{"compound": "Zn₃CdS₄", "space_group": "Amm2", "method": "PET-MAD-S 1.6 (machine-learned potential)", "V/N [A^3/atom]": 22.0}
{"compound": "VTiO₃", "space_group": "R3c", "method": "PET-OMat-S (machine-learned potential)", "V/N [A^3/atom]": 10.9}